The (001) surface of Na5Cl3Br2 (C2/m) (film 12.8 angstroms in thickness) was studied in HSE06@PBE, where its calculated electronic band gap equals 5.68 eV. Within WC, FeB-type HfSi is found to have a calculated electronic band gap of 0.00 eV. A sheet of Ge2TeSe was studied in DFT-PBE, where its average distance from each atom to its closest neighbor equals 2.621 Å, its out-of-plane distance between the outermost atoms equals 3.153 Å, its unit-cell parameter a equals 8.675 Å, its b equals 9.291 Å, its average distance between Te and its 3 nearest neighbours equals 2.827 Å and its average distance between Se and its 3 nearest neighbours equals 2.622 Å. A substitutional Gd impurity at the Y site (Gd_{Y}) in Ce2YO3 (P-3m1) (sublattice concentration 1/4) was studied in DFT-PBEsol, where its unit-cell parameter a equals 3.427 Å, its unit cell dimension c equals 8.520 Å, its ⟨d⟩ from the doped site to its 6 NNs equals 2.389 Å and its change in cell volume per atom equals 0.393 %.